Simulation summary

| formula | symmetry | expt. | functional | result |
|---|---|---|---|---|
| ClNa | P6_3/mmc | ClNa (phase not stated): static permittivity = 5.9 (at 3 GHz) | r²SCAN | static dielectric constant 4.1 |
| Hg2V2O7 | C2/m | - | GGA-PBEsol | electron effective mass 1.15 m_e |